Crystal & Space group & Functional & Nearest neighbours (B–O) [Å] & Nearest neighbours (Mg–O) [Å] & Nearest neighbours (In–O) [Å] \\
\hline
MgIn2(BO3)2 & P-1 & r2SCAN & 1.36 & 2.09 & 2.20 \\